DFT results

According to DFT-PBEsol, W self-diffusion along the Σ13 (431)[-111] symmetric tilt grain boundary in bcc W (remark: the same calculation in r2SCAN missed its lab check) has an E_f(V_W) of 2.20 eV and an E^f_SIA (W) of 2.64 eV.